Computed values

Compound & Symmetry & Case & Theory & Remark & Result \\
\hline
Pt$_{3}$Pd overlayer on Ir(111) (115 °C, 2000 Pa) & - & - & our DFT code (PBE) & - & lowest ΔE for place exchange with the second layer 0.45 eV; forward barrier of the O + H step 0.89 eV; activation energy for OH + H 0.31 eV; base-10 logarithm of the cleaning time in seconds -1.28 \\
ZnTe, doped with 10^17.9 cm⁻³ As, grown at 700 °C with anion share 0.5 & - & - & HSE (33% exact exchange) with PBEsol spin-orbit shift & - & acceptor binding energy 0.0481 eV \\
crystal of GaP with magnesium doping of 10^18 per cm³, thermally annealed at 600 °C following 600 °C growth at anion share 0.85 under hydrogen at 10^−4 bar & - & - & VASP (PBEsol) & - & log10 of the free hole concentration p in cm⁻³ 17.91; decimal logarithm of the solubility in atoms per cubic centimetre 17.79; chemical-potential supersaturation 0.0699 eV \\
DyNiPt$_{3}$Al$_{5}$ & No. 8 & H$_{i}$ center & r2SCAN & 4f moments left out & binding energy for single-H insertion -0.16 eV; volume occupied by a single inserted H atom 3.7 Å³; ΔM$_{tot}$ of the cell on adding one H atom 0.00 μ_B \\